Computed values

compound & system & functional & remark & QCC C_Q for In-115 [MHz] & asymmetry parameter of the nuclear quadrupole interaction \\
\hline
InGaZnO4 in the amorphous state & In atom (neighbours O at 2.00, 2.01, 2.03 and 2.09 Å; nearest metal Zn at 3.04 Å; 1.96 Å from the defect) at an O vacancy (charge +2; the missing O was bonded to 2 In and 1 Zn; nearest metals In at 2.0 Å, In at 2.1 Å, Zn at 2.8 Å, Zn at 3.5 Å and Ga at 3.6 Å) & r²SCAN & such values missed their lab check, which had only other elements; a learned potential made the glass; includes a lasting rearrangement of the glass & -319 & 0.34 \\